DFT results

compound	symmetry	functional	result
Ce1 Cu1 Na1 Te3	#63	hybrid DFT (HSE06)	theoretical least direct gap 1.27 eV; theoretical band gap with spin-orbit coupling 0.93 eV; theoretical least direct gap with spin-orbit coupling 1.12 eV
Ga2 Hf6 Ru1	#189	DFT (r2SCAN)	volume 19.6 Å³ per atom
Cr1 K3 O9 W2	#164	r2SCAN+U	volume 11.9 Å³ per atom
Be1 Hg3 Te4	#121	r2SCAN+rVV10 shifted to the HSE06 gap	theoretical onset above band gap 0.06 eV; onset of direct absorption at 10 per μm 2.07 eV; direct absorption at 589 nm 11 per μm; efficiency of an ideal solar cell 0.5 μm thick by direct absorption 26.4 %
Mg3Pd2Au	P4/mmm	DFT (r2SCAN)	interband ε2 (0.5 eV) 57; interband ε2 (0.75 eV) 32; interband ε2 (1 eV) 19; interband ε2 (1.25 eV) 10; interband ε2 (1.5 eV) 6.4; interband ε2 (2 eV) 7.3
Al1 Ca2 Zn16	#160	DFT (r2SCAN)	reflectance (450 nm) 72 %; reflectance (550 nm) 70 %; reflectance (633 nm) 66 %; reflectance (650 nm) 66 %
Cs1 I6 Np1 V1	#149	r2SCAN+U+rVV10	electron density of states mass 21 m_e; effective density of conduction states at 300 K 2.4e+21 per cm³; distance to the next conduction band of its spin 0.00 eV; distance to the conduction bottom of the other spin 0.66 eV; hole mass 6.1 m_e; hole density of states mass 5.3 m_e
Ba1 Hf1 Se3	#194	r2SCAN+rVV10	states at the Fermi level 0.016 per eV per atom